First-principles data

Compound	Method	Remark	⟨Z*⟩ of Al [e]	⟨Z*⟩ of In [e]	⟨Z*⟩ of O [e]	⟨Z*⟩ of Sn [e]
a-(In2O3)0.326(SnO2)0.485(Al2O3)0.189	r²SCAN+rVV10	a learned potential made the glass	2.87	3.32	-2.06	3.97